crystal & symmetry & case & theory & result \\
\hline
rutile stannic oxide & P4$_{2}$/mnm, tetragonal & H$_\text{i}$–v$_\text{Sn}$ pair, charge -2, spin 1/2, about C1 symmetry, nucleus: Sn with 6 O at 2.05 to 2.08 Å, 4.0 Å from the atom with the most spin & HSE06 hybrid DFT & spin density integrated over the atom's Voronoi cell 0.000 electrons \\
HfZrO$_{4}$ (HZO) & Pc, monoclinic & Si$_\text{Hf}$, polar orthorhombic phase, Hf and Zr in alternate (001) planes, charge +1, spin 1/2, about C1 symmetry, nucleus: Hf with 7 O at 2.08 to 2.22 Å, 3.49 Å from the atom with the most spin & HSE06 hybrid DFT & spin density integrated over the atom's Voronoi cell -0.002 electrons; d contribution to the site's PAW-sphere spin magnetisation -0.002 electrons \\
monoclinic hafnia & P2$_{1}$/c, monoclinic & C$_\text{O}$–C$_\text{O}$ pair, charge -1, spin 1/2, on the O site with 4 Hf at a mean 2.20 Å and the O site with 3 Hf at a mean 2.08 Å, about C1 symmetry, nucleus: Hf with 6 O at 2.02 to 2.51 Å and 1 C at 2.23 Å, 2.23 Å from the atom with the most spin & DD-PBE0 on HSE06 geometries & spin density integrated over the atom's Voronoi cell 0.072 electrons \\
alpha-quartz silicon dioxide & P3$_{2}$21, trigonal & Ir$_\text{Si}$, charge 0, spin 3/2, about C1 symmetry, nucleus: Si with 4 O at 1.61 to 1.62 Å, 3.19 Å from the atom with the most spin & PBEsol on HSE06 geometries & spin density integrated over the atom's Voronoi cell 0.012 electrons \\